First-principles data

With r2SCAN, we obtain for monoclinic Pd10CdIn (C2/m) (remark: doubtful) a density of electronic states g(E) within roughly 0.4 eV on either side of the Fermi level of 0.864 states/eV per atom.
Calculations on rhombohedral Cu2MoBr6 (R-3) with rVV10 (remark: without LO-TO splitting) yield a highest Γ-point phonon frequency of 214 cm⁻¹.
Calculations on trigonal Ga2AlAs3 (P31m) with PBEsol yield a conduction-band effective mass of 0.06 m0.
With optB88-vdW, we obtain for CoNi2IrAl4 (Pmmm) an E_f of -0.72 eV atom⁻¹.
With PBEsol, we obtain for orthorhombic MgLaNO (Pmc21) (remark: doubtful) an orientationally averaged effective hole mass (harmonic average) of 1.129 m0.
With PBEsol, we obtain for orthorhombic BaCaCuAg (Amm2) a lowest ω_opt(Γ) (< 0 if imaginary) of 77.13 cm⁻¹, an electron-phonon coupling constant λ of 0.310 and a 300 K electron mean free path of 7.497 nm.
Calculations on tetragonal Ca4BiTe2Br (I4/mmm) with MACE-MPA-0 (machine-learned potential) yield a G_Hill of 19.86 GPa, an E_Hill of 48.54 GPa, an elastic stiffness coefficient c11 of 75.28 GPa, an elastic stiffness coefficient c12 of 12.06 GPa, an elastic stiffness coefficient c13 of 12.25 GPa and an elastic stiffness coefficient c33 of 45.18 GPa.
With PBEsol, we obtain for cubic IrPdSi (F-43m) an E_f of -0.62 eV atom⁻¹.
Calculations on Sc2CrAuC (P4/mmm) (at 4 GPa) with r2SCAN+rVV10 yield a density of electronic states g(E) within roughly 0.2 eV on either side of the Fermi level of 0.390 states/eV per atom, a DOS spin polarization near E_F of 28.36 % and a largest on-site spin moment of 2.285 μB.
With HSE06, we obtain for tetragonal Ba4SbTe2I (I4/mmm) (using the Ba4SbTe2Br cell parameters) a calculated electronic band gap of 1.12 eV.
With HSE06, we obtain for rhombohedral Sr3VPO8 (R3m) a lowest ω_opt(Γ) (< 0 if imaginary) of -73.04 cm⁻¹.
Calculations on orthorhombic Zr2TiNb6 (Fmmm) (pressure: 6 GPa) with r2SCAN+D3(BJ) yield a density of electronic states g(E) within roughly 0.2 eV on either side of the Fermi level of 1.465 states/eV per atom.